Compound  Case  Theory  Remark  Enthalpy at 298 K relative to the separated reactants [kJ/mol]
entrance-channel complex of the gas-phase MoO2I2 + HCOOH → MoO2(HCOO)I + HI protolysis  singlet spin state  r2SCAN-D4//ωB97X-D3(BJ)  not checked against measurements  -45.2
product complex of the gas-phase protolysis Cu(iPr-amd) + HCOOH → Cu(HCOO) + HiPr-amd  singlet; HiPr-amd: N,N'-diisopropylacetamidine, iPr-amd: N,N'-diisopropylacetamidinate  PBE0-D3(BJ)//ωB97X-D3(BJ)  not checked against measurements  -240.0
the reactant complex of the gas-phase protolysis ScBr3 + CH3OH → Sc(CH3O)Br2 + HBr  singlet  PBE0-D3(BJ)//ωB97X-D3(BJ)  not checked against measurements  -135.9
product complex of the gas-phase ligand exchange Ir(acac)(CO)2 + BCl3 → IrCl(CO)2 + BCl2OC(CH3)(CHC(CH3)(O))  singlet; acac: acetylacetonate  PW6B95-D3(BJ)//ωB97X-D3(BJ)  not checked against measurements  -129.0
the reactant complex of the gas-phase abstraction TiBr4 + SiH3 → TiBr3 + SiH3Br  doublet  ωB97M-V//ωB97X-D3(BJ)  not checked against measurements  -3.3
reactant complex of the gas-phase protolysis CuCl + (CH3)3CNH2 → Cu((CH3)3CNH) + HCl  singlet spin state  r2SCAN-D4//ωB97X-D3(BJ)  not checked against measurements  -203.2
the reactant complex of the gas-phase oxidative addition IrCp(CO) + SiH2Cl2 → Ir(SiH2Cl)CpCl(CO)  triplet  PBE0-D3(BJ)//ωB97X-D3(BJ)  not checked against measurements; strong spin-orbit coupling is left out  -25.1
reactant adduct of the vapor-phase abstraction step TiF4 + H → TiF3 + HF  multiplicity = 2  ωB97M-V//ωB97X-D3(BJ)  not checked against measurements  1.5
pre-reaction complex of the gas-phase oxidative addition MoCl4 + H2O → MoH(OH)Cl4  S = 1  PBE0-D3(BJ)//ωB97X-D3(BJ)  not checked against measurements  -58.8
reactant complex of the gas-phase oxidative addition Mo(CH2CHCH2)Cp(CO) + CH3OH → MoH(CH2CHCH2)(CH3O)Cp(CO)  singlet spin state  ωB97M-V//ωB97X-D3(BJ)  not checked against measurements  -86.5
the reactant complex of the gas-phase reaction MoO2Br2 + SiH3OH → MoO(OSiH3)(OH)Br2  singlet; second reactant: a molecular model of a lone silanol, in its smallest model; surface modeled: silica  PBE0-D3(BJ)//ωB97X-D3(BJ)  not checked against measurements  -29.2
the reactant complex of the gas-phase insertion NbI5 + SiF2 → Nb(SiF2I)I4  singlet  PW6B95-D3(BJ)//ωB97X-D3(BJ)  not checked against measurements  -41.7